Simulation summary

According to rev-vdW-DF2, an ordered monolayer of the carboxylic acid C13H10O2 (R-COOH → RCOO* + H*, R = biphenyl-4-yl, H* on a surface anion) on bare monoclinic HfO2(001) (3.79 molecules per nm², 2 per cell) (remark: includes a rearrangement of the surface) has an average number of molecule–surface bonds of 3 per molecule and a mean O_ads–Hf_surf bond length of 2.33 Å.
According to rev-vdW-DF2, an ordered monolayer of the carboxylic acid C7HF5O2 (R-COOH → RCOO* + H*, R = pentafluorophenyl, H* on a surface anion) on pristine α-Al2O3(0001) (molecules packed at 2.56 per nm², 1 to a cell) has an average number of molecule–surface bonds of 1 per molecule and a length of the bond between the molecule's oxygen atom and the surface aluminum atom of 1.83 Å.
According to rev-vdW-DF2, an ordered monolayer of the carboxylic acid C13H10O2 (R-COOH → RCOO* + ½ H2, R = biphenyl-4-yl) on Pt(111) (clean surface) (molecules packed at 3.75 per nm², 1 to a cell) has an average number of molecule–surface bonds of 2 per molecule and a mean O_ads–Pt_surf bond length of 2.11 Å.
According to rev-vdW-DF2, an ordered monolayer of the carboxylic acid C13H10O2 (R-COOH → RCOO* + ½ H2, R = biphenyl-4-yl) on bare NiAl(110) (3.46 molecules per nm², 2 per cell) has an average number of molecule–surface bonds of 2 per molecule and a mean O_ads–Al_surf bond length of 1.90 Å.